First-principles data

We ran r²SCAN on a Zn atom (bonded to 4 O; 3.59 Å from the defect) at an O vacancy (charge 0; the missing O was bonded to 3 In and 1 Ga; nearest metals In at 1.9 Å, In at 2.0 Å, In at 2.5 Å, Ga at 2.5 Å and Ga at 2.9 Å) in amorphous-phase InGaZnO4 (remark: not checked against measurements; a learned potential made the glass; with the core hole its sign may differ) and found that its initial-state chemical shift of the Zn 1s binding energy from its mean in the defect-free film is -0.52 eV and its initial-state zinc 1s core-electron binding energy minus that of the same atom without the defect is -0.22 eV.